Simulation summary

* Mg3Sc3Pd2Au, slab model of the (10-10) surface, about 12 Å thick (on the ordered crystal's own axes): GAM density of states within about 0.2 eV of the Fermi level 0.927 states/eV per atom
* NiTe(11-20) surface in R3m, 5.2 Å film: HSE06 hybrid DFT density of states within about 0.2 eV of the Fermi level 0.367 states/eV per atom
* ordered Mg0.2Zn0.8Sc(110) surface in P4/mmm, 9.3 Å film: HSE06 hybrid DFT density of states within about 0.2 eV of the Fermi level 0.821 states/eV per atom
* Ca2Pd2Ag in Immm, (100) surface, 4.5 Å film: HSE06 hybrid DFT (remark: doubtful) density of states within about 0.2 eV of the Fermi level 0.383 states/eV per atom
* WRhPtNi in I-4m2, (100) surface, 5.7 Å film: r2SCAN meta-GGA density of states within about 0.2 eV of the Fermi level 1.102 states/eV per atom
* IrRh3, (111) film, about 11 Å thick, with Sb for the outermost Ir: DFT (PBEsol) density of states within about 0.2 eV of the Fermi level 1.284 states/eV per atom
* HfZrN(11-20) surface in P3m1, 8.1 Å film: DFT (PBEsol) density of states within about 0.2 eV of the Fermi level 0.711 states/eV per atom
* Ca4Rh2Zn3(001) surface in C2/m, 13.1 Å film: DFT (PBEsol) (remark: doubtful) density of states within about 0.2 eV of the Fermi level 0.625 states/eV per atom
* RuNi2Ga3 in P4/mmm, (101) surface, 8.4 Å film: HSE06 hybrid DFT density of states within about 0.2 eV of the Fermi level 0.297 states/eV per atom
* Mo3N2(10-11) surface in R-3m, 9.8 Å film: mBEEF density of states within about 0.2 eV of the Fermi level 0.562 states/eV per atom
* ThCr2Si2-type HoFe2Si2(100) surface, 3.9 Å film: v2-sregTM density of states within about 0.2 eV of the Fermi level 1.179 states/eV per atom, spin polarisation near the Fermi level -34.31 %, largest spin moment on one atom 3.724 μB
* NbCrN(110) surface in P4/nmm, 10.6 Å film: DFT-LDA density of states within about 0.2 eV of the Fermi level 0.488 states/eV per atom
* Ba2Ca7(10-10) surface in P-31m, 11.9 Å film: DFT-LDA density of states within about 0.2 eV of the Fermi level 1.669 states/eV per atom
* YCo2Ge2(100) surface in P4/nmm, 4.0 Å film: DFT-LDA (remark: doubtful) density of states within about 0.2 eV of the Fermi level 0.968 states/eV per atom
* PtCu4Ga(11-20) surface in P-3m1, 8.3 Å film: optB88-vdW density of states within about 0.2 eV of the Fermi level 0.346 states/eV per atom
* Ti6Bi2N(0001) surface in P-3m1, 9.6 Å film: DFT (PBEsol) density of states within about 0.2 eV of the Fermi level 1.274 states/eV per atom